compound	space group	functional	result
Cr2Pt5Al	Cmmm	DFT-PBE	largest atomic moment 3.04 μB; magnetisation 0.69 T; size of the spin polarisation at Fermi level 87 %; lead of parallel spins over the best other order 52 meV per magnetic atom
KBaMn4P4	P4/mmm	DFT-r2SCAN	largest atomic moment 3.56 μB; magnetisation 0.00 T; size of the spin polarisation at Fermi level 0.0 %; lead of parallel spins over the best other order -400.1 meV per magnetic atom
FeZnSb (iron zinc antimonide)	No. 216	DFT-r2SCAN	largest atomic moment 2.52 μB; magnetisation 0.00 T; size of the spin polarisation at Fermi level 0.0 %; lead of parallel spins over the best other order -67.6 meV per magnetic atom
CrMoCl6 (chromium molybdenum chloride)	No. 162	r2SCAN+U+rVV10	largest atomic moment 2.68 μB; magnetisation 0.00 T; lead of parallel spins over the best other order -81 meV per magnetic atom